Relaxed structures from a DFT study of the etch step (*N)2(*NH)Ge(NH2) + HCl(g) → (*N)2(*NH)GeCl + NH3(g) (HCl replacing NH2; Ge in place of the reacting Si atom) on β-Si3N4(0001) with 6.0 NH2 and 6.0 NH per nm²

They can include metastable forms, forms that only their symmetry keeps from distorting, and reference structures, such as a clean host or a free molecule. Many lattices were held, and may come from another functional. Learned potentials proposed many of the starting structures, and made any amorphous part.

A slab (1 Cl, 1 Ge, 46 H, 69 N and 44 Si atoms), relaxed in r2SCAN+rVV10 with the first 60 atoms held:
161
Lattice="13.1581 0 0 -6.5791 11.3953 0 0 0 25" pbc="T T F"
H 10.907 0.976 6
H 6.859 1.361 6
H 1.971 1.461 6
H 4.328 4.775 6
H 0.28 5.159 6
H 8.55 5.26 6
H -2.251 8.573 6
H 6.859 8.958 6
H 1.971 9.058 6
H 4.546 1.866 6.36
H -0.657 2.727 6.36
H 9.269 3.005 6.359
H -2.033 5.664 6.36
H 5.922 6.525 6.36
H 2.689 6.803 6.359
H 4.546 9.463 6.36
H -0.657 10.323 6.36
H -3.89 10.602 6.359
N 8.772 0 7.197
Si 10.487 0.212 7.197
Si 7.731 1.379 7.197
Si 1.52 2.207 7.197
N -0.203 2.392 7.197
N 4.609 2.426 7.197
N 8.752 2.779 7.197
N 2.193 3.798 7.197
Si 3.908 4.011 7.197
Si 1.152 5.177 7.197
Si 8.099 6.006 7.197
N -1.97 6.225 7.197
N 6.376 6.191 7.197
N 2.173 6.577 7.197
N -4.386 7.597 7.197
Si -2.672 7.809 7.197
Si 7.731 8.975 7.197
Si 1.52 9.804 7.197
N -0.203 9.989 7.197
N 4.609 10.023 7.197
N -4.406 10.375 7.197
N 4.386 0 8.649
N 10.985 1.02 8.649
N 1.97 1.372 8.649
N 6.783 1.406 8.649
Si 5.059 1.591 8.649
Si -1.152 2.42 8.649
Si 9.251 3.586 8.649
N -2.193 3.799 8.649
N 4.406 4.818 8.649
N 0.203 5.205 8.649
N 8.549 5.171 8.649
Si -1.52 5.389 8.649
Si 5.427 6.218 8.649
Si 2.672 7.384 8.649
N 4.386 7.597 8.649
N -2.173 8.617 8.649
N 1.97 8.969 8.649
N 6.782 9.003 8.649
Si 5.059 9.188 8.649
Si -1.152 10.017 8.649
Si -3.908 11.183 8.649
N 8.771 0.004 10.12
Si 10.489 0.199 10.102
Si 7.734 1.392 10.109
Si 1.501 2.212 10.08
N -0.221 2.398 10.1
N 4.615 2.41 10.101
N 8.753 2.796 10.09
Si 3.921 3.999 10.109
Si 1.163 5.195 10.107
Si 8.084 6.011 10.097
N -1.951 6.219 10.088
N 6.358 6.193 10.093
N 2.185 6.594 10.1
N -4.387 7.597 10.12
Si -2.666 7.801 10.107
Si 7.737 8.98 10.1
Si 1.508 9.81 10.101
N -0.217 9.983 10.096
N 4.62 10.012 10.093
N -4.388 10.372 10.087
N 2.194 3.797 10.153
N 1.954 1.331 11.498
Si -1.199 2.413 11.545
Si 9.237 3.622 11.539
N 8.531 5.193 11.55
Si -1.5 5.386 11.541
Si -3.884 11.168 11.538
N 10.989 0.997 11.557
N 6.798 1.424 11.568
Si 5.081 1.575 11.56
N 10.956 3.809 11.613
N 4.417 4.802 11.568
N 0.228 5.22 11.571
Si 5.421 6.215 11.558
Si 2.675 7.423 11.555
N 4.394 7.607 11.646
N -2.178 8.593 11.567
N 1.953 8.987 11.556
N 6.806 9.037 11.562
Si 5.083 9.198 11.56
Si -1.158 9.987 11.559
N -2.18 11.381 11.629
N 4.492 2.423 12.928
N 8.752 2.754 12.913
N -2.016 6.228 12.919
N 6.433 6.235 12.933
N 2.186 6.564 12.949
N -0.161 10.004 12.941
N 4.569 10.064 12.936
Si 10.46 0.233 13.035
Si 7.738 1.39 13.047
Ge 1.528 2.252 12.988
N -0.26 2.454 12.982
Si 3.942 4.037 13.05
Si 1.142 5.226 13.046
Si 8.129 6.028 13.018
Si 7.736 8.975 13.028
Si 1.531 9.817 13.027
N -4.4 10.36 12.957
N 8.759 0.005 13.145
Si -2.662 7.799 13.052
N -4.376 7.621 13.159
N 2.227 3.886 13.283
H 9.45 2.806 13.648
H -0.515 3.255 13.567
H -2.421 5.599 13.612
H 2.934 6.541 13.642
H 6.09 6.904 13.623
H 4.168 9.434 13.632
H -3.686 10.422 13.686
H -0.639 10.408 13.744
H 4.526 1.854 13.775
N 0.129 5.133 14.442
N 8.693 5.211 14.427
N 6.752 8.93 14.44
N 2.096 9.012 14.443
H 1.196 0.334 14.452
N 10.887 1.03 14.487
N 6.953 1.584 14.549
N 4.437 4.897 14.452
N 1.695 1.213 14.623
H 11.703 1.611 14.57
H 5.414 5.132 14.557
H -0.581 5.845 14.561
H 1.768 8.076 14.633
N -2.108 8.392 14.552
H -1.103 8.495 14.623
H 6.038 9.633 14.574
H 6.433 2.447 14.656
H 8.336 4.296 14.66
H 6.41 0.849 14.992
H 2.667 0.925 14.962
H -2.524 9.19 15.023
H 10.179 1.19 15.187
H 8.801 5.795 15.246
H 4.03 4.577 15.321
H 0.637 4.98 15.304
H 7.236 8.705 15.3
H 2.09 9.584 15.278
H 1.23 1.727 15.369
Cl 4.258 0.092 15.6

A slab (1 Ge, 45 H, 69 N and 44 Si atoms), relaxed in r2SCAN+rVV10 with the first 60 atoms held:
159
Lattice="13.1581 0 0 -6.5791 11.3953 0 0 0 25" pbc="T T F"
H 10.907 0.976 6
H 6.859 1.361 6
H 1.971 1.461 6
H 4.328 4.775 6
H 0.28 5.159 6
H 8.55 5.26 6
H -2.251 8.573 6
H 6.859 8.958 6
H 1.971 9.058 6
H 4.546 1.866 6.36
H -0.657 2.727 6.36
H 9.269 3.005 6.359
H -2.033 5.664 6.36
H 5.922 6.525 6.36
H 2.689 6.803 6.359
H 4.546 9.463 6.36
H -0.657 10.323 6.36
H -3.89 10.602 6.359
N 8.772 0 7.197
Si 10.487 0.212 7.197
Si 7.731 1.379 7.197
Si 1.52 2.207 7.197
N -0.203 2.392 7.197
N 4.609 2.426 7.197
N 8.752 2.779 7.197
N 2.193 3.798 7.197
Si 3.908 4.011 7.197
Si 1.152 5.177 7.197
Si 8.099 6.006 7.197
N -1.97 6.225 7.197
N 6.376 6.191 7.197
N 2.173 6.577 7.197
N -4.386 7.597 7.197
Si -2.672 7.809 7.197
Si 7.731 8.975 7.197
Si 1.52 9.804 7.197
N -0.203 9.989 7.197
N 4.609 10.023 7.197
N -4.406 10.375 7.197
N 4.386 0 8.649
N 10.985 1.02 8.649
N 1.97 1.372 8.649
N 6.783 1.406 8.649
Si 5.059 1.591 8.649
Si -1.152 2.42 8.649
Si 9.251 3.586 8.649
N -2.193 3.799 8.649
N 4.406 4.818 8.649
N 0.203 5.205 8.649
N 8.549 5.171 8.649
Si -1.52 5.389 8.649
Si 5.427 6.218 8.649
Si 2.672 7.384 8.649
N 4.386 7.597 8.649
N -2.173 8.617 8.649
N 1.97 8.969 8.649
N 6.782 9.003 8.649
Si 5.059 9.188 8.649
Si -1.152 10.017 8.649
Si -3.908 11.183 8.649
N 8.77 0.003 10.127
Si 10.49 0.202 10.101
Si 7.735 1.393 10.102
Si 1.504 2.207 10.098
N -0.222 2.397 10.103
N 4.617 2.414 10.094
N 8.757 2.795 10.095
N 2.192 3.798 10.143
Si 3.915 4 10.105
Si 1.159 5.189 10.107
Si 8.085 6.006 10.1
N -1.958 6.213 10.094
N 6.362 6.194 10.091
N 2.182 6.591 10.096
N -4.385 7.593 10.13
Si -2.665 7.797 10.101
Si 7.739 8.981 10.099
Si 1.507 9.808 10.099
N -0.217 9.987 10.092
N 4.618 10.013 10.093
N -4.385 10.37 10.085
N 1.964 1.338 11.511
Si -3.898 11.175 11.543
N 10.981 1.005 11.555
N 6.789 1.422 11.554
Si 5.068 1.585 11.555
Si -1.176 2.411 11.563
Si 9.241 3.606 11.556
N 10.958 3.806 11.644
N 4.42 4.806 11.555
N 0.218 5.221 11.566
N 8.528 5.178 11.556
Si -1.504 5.389 11.556
Si 5.42 6.215 11.551
Si 2.672 7.41 11.552
N 4.39 7.604 11.643
N -2.167 8.6 11.554
N 1.955 8.979 11.551
N 6.798 9.024 11.555
Si 5.078 9.192 11.555
Si -1.156 10 11.555
N -2.185 11.388 11.647
N 4.539 2.453 12.931
N 8.747 2.729 12.937
N 6.427 6.234 12.929
N -2.021 6.255 12.936
N 2.177 6.554 12.944
N -0.156 10.008 12.94
N 4.563 10.056 12.937
N -4.405 10.335 12.941
Si 10.468 0.23 13.021
Si 7.718 1.365 13.015
N -0.241 2.411 12.995
Si 3.921 4.047 13.031
Si 1.146 5.196 13.034
Si 8.119 6.017 13.016
Si -2.68 7.829 13.02
Si 7.725 8.97 13.019
Si 1.538 9.806 13.016
Ge 1.554 2.176 13.084
N 8.764 0.001 13.172
N 2.221 3.87 13.243
N -4.384 7.607 13.183
H 9.506 2.672 13.619
H -0.529 3.16 13.626
H -2.445 5.621 13.615
H 2.941 6.503 13.619
H 6.083 6.909 13.613
H 4.146 9.42 13.619
H -3.646 10.289 13.623
H -0.494 10.694 13.616
H 4.177 1.827 13.65
N 10.871 1.123 14.444
N 6.715 1.293 14.421
N 4.399 4.938 14.43
N 0.13 5.125 14.43
N 8.677 5.184 14.423
N -2.241 8.731 14.425
N 6.725 8.903 14.426
N 2.107 8.987 14.428
H -0.557 5.859 14.545
N 2.179 1.319 14.592
H 11.84 1.375 14.583
H 6.058 2.048 14.565
H 8.375 4.228 14.552
H 5.381 5.136 14.562
H 1.797 8.036 14.574
H -1.264 8.947 14.565
H 6.052 9.647 14.557
H 1.781 0.39 14.689
H 10.437 0.783 15.292
H 7.213 1.075 15.275
H 3.956 4.634 15.287
H 0.625 4.938 15.293
H 8.614 5.716 15.281
H -2.687 8.433 15.282
H 7.214 8.685 15.284
H 2.046 9.533 15.278
H 1.943 1.876 15.407

A slab (1 Cl, 1 Ge, 46 H, 69 N and 44 Si atoms), relaxed in r2SCAN+rVV10 with the first 60 atoms held:
161
Lattice="13.1581 0 0 -6.5791 11.3953 0 0 0 25" pbc="T T F"
H 10.907 0.976 6
H 6.859 1.361 6
H 1.971 1.461 6
H 4.328 4.775 6
H 0.28 5.159 6
H 8.55 5.26 6
H -2.251 8.573 6
H 6.859 8.958 6
H 1.971 9.058 6
H 4.546 1.866 6.36
H -0.657 2.727 6.36
H 9.269 3.005 6.359
H -2.033 5.664 6.36
H 5.922 6.525 6.36
H 2.689 6.803 6.359
H 4.546 9.463 6.36
H -0.657 10.323 6.36
H -3.89 10.602 6.359
N 8.772 0 7.197
Si 10.487 0.212 7.197
Si 7.731 1.379 7.197
Si 1.52 2.207 7.197
N -0.203 2.392 7.197
N 4.609 2.426 7.197
N 8.752 2.779 7.197
N 2.193 3.798 7.197
Si 3.908 4.011 7.197
Si 1.152 5.177 7.197
Si 8.099 6.006 7.197
N -1.97 6.225 7.197
N 6.376 6.191 7.197
N 2.173 6.577 7.197
N -4.386 7.597 7.197
Si -2.672 7.809 7.197
Si 7.731 8.975 7.197
Si 1.52 9.804 7.197
N -0.203 9.989 7.197
N 4.609 10.023 7.197
N -4.406 10.375 7.197
N 4.386 0 8.649
N 10.985 1.02 8.649
N 1.97 1.372 8.649
N 6.783 1.406 8.649
Si 5.059 1.591 8.649
Si -1.152 2.42 8.649
Si 9.251 3.586 8.649
N -2.193 3.799 8.649
N 4.406 4.818 8.649
N 0.203 5.205 8.649
N 8.549 5.171 8.649
Si -1.52 5.389 8.649
Si 5.427 6.218 8.649
Si 2.672 7.384 8.649
N 4.386 7.597 8.649
N -2.173 8.617 8.649
N 1.97 8.969 8.649
N 6.782 9.003 8.649
Si 5.059 9.188 8.649
Si -1.152 10.017 8.649
Si -3.908 11.183 8.649
N 8.774 0.005 10.117
Si 10.49 0.206 10.102
Si 7.74 1.392 10.1
Si 1.503 2.211 10.097
N -0.224 2.396 10.104
N 4.619 2.414 10.089
N 8.758 2.798 10.096
N 2.193 3.798 10.136
Si 3.917 4.001 10.113
Si 1.16 5.189 10.109
Si 8.082 6.001 10.104
N -1.957 6.208 10.098
N 6.361 6.199 10.098
N 2.177 6.595 10.1
N 8.773 7.591 10.136
Si -2.661 7.79 10.101
Si 7.745 8.978 10.08
Si 1.511 9.809 10.105
N -0.216 9.978 10.088
N 4.622 10.016 10.094
N -4.389 10.369 10.083
N 1.956 1.339 11.51
N 6.798 1.411 11.549
Si 5.08 1.576 11.541
N 6.797 9.021 11.542
Si 5.065 9.182 11.545
Si -1.162 9.996 11.541
Si -3.891 11.192 11.527
N 10.994 0.99 11.564
Si -1.169 2.403 11.572
Si 9.24 3.603 11.562
N 10.961 3.798 11.649
N 4.42 4.798 11.568
N 0.226 5.22 11.571
N 8.528 5.183 11.566
Si -1.495 5.379 11.561
Si 5.405 6.21 11.555
Si 2.66 7.422 11.555
N 4.381 7.605 11.624
N -2.173 8.591 11.558
N 1.957 8.995 11.564
N -2.185 11.383 11.617
N 4.549 2.425 12.907
N 8.742 2.721 12.938
N -2.022 6.239 12.942
N 6.423 6.28 12.926
N 2.176 6.567 12.946
Si 7.795 8.951 12.923
N -0.185 10.008 12.925
N -4.384 10.333 12.929
Si 10.464 0.219 13.028
Si 7.718 1.349 13.02
N -0.228 2.404 13.003
Si 1.164 5.202 13.041
Si 8.099 6.005 13.032
Si -2.657 7.817 13.03
N 4.591 10.042 12.955
Ge 1.575 2.192 13.089
Si 3.948 4.011 13.064
Si 1.501 9.805 13.052
N 2.192 11.382 13.149
N 2.238 3.882 13.219
N -4.379 7.596 13.205
H 9.495 2.669 13.626
H -0.51 3.161 13.63
H -2.435 5.607 13.629
H -3.617 10.286 13.604
H -0.534 10.67 13.619
H 4.256 1.806 13.66
H 2.785 6.761 13.739
H 4.273 9.388 13.674
H 5.913 6.545 13.769
H 6.22 10.065 14.258
N 10.878 1.093 14.45
N 6.731 1.261 14.425
N 0.156 5.121 14.44
N 8.629 5.173 14.442
N -2.239 8.719 14.441
N 6.808 9.239 14.442
H 8.36 4.203 14.54
N 2.233 1.334 14.577
H 11.825 1.417 14.584
N 4.56 4.574 14.553
H 5.57 4.606 14.624
H -0.533 5.849 14.571
H 1.362 8.114 14.637
H -1.265 8.96 14.577
N 1.758 9.043 14.556
H 6.094 2.007 14.664
H 1.773 0.459 14.785
H 6.103 8.516 14.796
H 4.197 5.402 15.012
H 2.658 9.027 15.025
H 7.164 0.854 15.242
H 7.442 9.432 15.215
H 10.428 0.798 15.305
H 0.659 4.931 15.298
H 8.519 5.678 15.312
H -2.642 8.355 15.296
H 2.183 1.956 15.379
Cl 4.57 7.659 15.573

A slab (1 Cl, 1 Ge, 46 H, 69 N and 44 Si atoms), relaxed in r2SCAN+rVV10 with the first 60 atoms held:
161
Lattice="13.1581 0 0 -6.5791 11.3953 0 0 0 25" pbc="T T F"
H 10.907 0.976 6
H 6.859 1.361 6
H 1.971 1.461 6
H 4.328 4.775 6
H 0.28 5.159 6
H 8.55 5.26 6
H -2.251 8.573 6
H 6.859 8.958 6
H 1.971 9.058 6
H 4.546 1.866 6.36
H -0.657 2.727 6.36
H 9.269 3.005 6.359
H -2.033 5.664 6.36
H 5.922 6.525 6.36
H 2.689 6.803 6.359
H 4.546 9.463 6.36
H -0.657 10.323 6.36
H -3.89 10.602 6.359
N 8.772 0 7.197
Si 10.487 0.212 7.197
Si 7.731 1.379 7.197
Si 1.52 2.207 7.197
N -0.203 2.392 7.197
N 4.609 2.426 7.197
N 8.752 2.779 7.197
N 2.193 3.798 7.197
Si 3.908 4.011 7.197
Si 1.152 5.177 7.197
Si 8.099 6.006 7.197
N -1.97 6.225 7.197
N 6.376 6.191 7.197
N 2.173 6.577 7.197
N -4.386 7.597 7.197
Si -2.672 7.809 7.197
Si 7.731 8.975 7.197
Si 1.52 9.804 7.197
N -0.203 9.989 7.197
N 4.609 10.023 7.197
N -4.406 10.375 7.197
N 4.386 0 8.649
N 10.985 1.02 8.649
N 1.97 1.372 8.649
N 6.783 1.406 8.649
Si 5.059 1.591 8.649
Si -1.152 2.42 8.649
Si 9.251 3.586 8.649
N -2.193 3.799 8.649
N 4.406 4.818 8.649
N 0.203 5.205 8.649
N 8.549 5.171 8.649
Si -1.52 5.389 8.649
Si 5.427 6.218 8.649
Si 2.672 7.384 8.649
N 4.386 7.597 8.649
N -2.173 8.617 8.649
N 1.97 8.969 8.649
N 6.782 9.003 8.649
Si 5.059 9.188 8.649
Si -1.152 10.017 8.649
Si -3.908 11.183 8.649
N 8.77 0.001 10.123
Si 10.49 0.202 10.105
Si 7.734 1.389 10.101
Si 1.505 2.204 10.105
N -0.222 2.402 10.107
N 4.617 2.412 10.096
N 8.751 2.793 10.09
N 2.192 3.8 10.145
Si 3.918 3.997 10.107
Si 1.162 5.189 10.094
Si 8.085 6.006 10.1
N -1.96 6.212 10.094
N 6.362 6.193 10.091
N 2.182 6.591 10.097
N -4.382 7.593 10.13
Si -2.663 7.799 10.102
Si 7.742 8.981 10.098
Si 1.507 9.808 10.099
N -0.217 9.981 10.093
N 4.621 10.014 10.093
N -4.381 10.368 10.084
N 1.972 1.34 11.516
Si -1.52 5.376 11.547
Si 2.682 7.419 11.546
Si -3.895 11.176 11.542
N 10.974 1.006 11.558
N 6.79 1.42 11.553
Si 5.071 1.579 11.557
Si -1.182 2.409 11.565
Si 9.229 3.601 11.552
N 10.946 3.801 11.63
N 4.421 4.803 11.559
N 0.211 5.231 11.56
N 8.526 5.179 11.555
Si 5.421 6.213 11.553
N 4.396 7.606 11.641
N -2.151 8.583 11.562
N 1.955 8.977 11.551
N 6.805 9.017 11.553
Si 5.087 9.196 11.556
Si -1.149 9.994 11.56
N -2.18 11.38 11.645
N 4.549 2.443 12.937
N 8.74 2.731 12.936
N 6.42 6.231 12.936
N 2.2 6.548 12.943
N -0.147 10 12.944
N 4.585 10.065 12.933
N -4.389 10.319 12.932
Si 10.48 0.233 13.037
Si 7.718 1.362 13.015
N -0.224 2.446 12.964
Si 3.934 4.032 13.037
Si 1.209 5.17 12.957
Si 8.107 6.01 13.018
N -2.026 6.218 12.963
Si -2.679 7.82 13.025
Si 7.732 8.963 13.02
Si 1.551 9.812 13.018
Ge 1.548 2.141 13.117
N 8.769 0.005 13.157
N 2.227 3.85 13.229
N -4.38 7.593 13.175
H 9.505 2.675 13.611
H -2.59 5.595 13.557
H 2.991 6.454 13.586
H 6.08 6.908 13.62
H 4.203 9.435 13.638
H -3.638 10.283 13.622
H -0.482 10.693 13.617
H 4.178 1.824 13.661
H -0.66 2.741 13.834
H -0.705 5.868 14.133
N 6.721 1.275 14.42
N 4.378 4.936 14.437
N 8.695 5.179 14.409
N 0.176 5.393 14.441
N -2.223 8.708 14.426
N 6.736 8.895 14.427
N 2.143 9.002 14.419
N 10.833 1.093 14.472
H -1.254 8.966 14.547
N 2.194 1.311 14.612
H 6.058 2.019 14.589
H 8.417 4.219 14.555
H 5.356 5.142 14.585
H 1.914 8.033 14.57
H 6.097 9.664 14.58
H 1.846 0.358 14.653
H 11.736 1.35 14.851
H -0.046 4.508 15.014
H 0.661 6.006 15.092
H 10.175 0.968 15.228
H 7.198 1.01 15.271
H 3.934 4.607 15.286
H 8.694 5.706 15.273
H -2.654 8.422 15.294
H 7.235 8.67 15.279
H 2.157 9.536 15.277
H 1.782 1.82 15.4
Cl -0.239 3.029 16.207
